Simulation summary

crystal	symmetry	system	method	remark	result	experiment
wurtzite MgTe	P63mc	Cl substituting for Te, 1 in 18	mBEEF	doubtful: the moment doesn't fit the electron count, so bands are partly filled on this k-mesh	calculated maximum bandgap in the neighbourhood of the Fermi energy 2.742 eV; calculated HOMO-LUMO energy gap ΔE$_{HL}$ 0.000 eV	undoped MgTe (β, wurtzite, P63mc): band gap = 3.49 eV (direct)
Hf4IrAu	P4/mmm	(110) surface, 4.6 Å film	MS1	doubtful: it includes the strain energy of another functional's geometry	surface energy γ 1.87 J m-2	-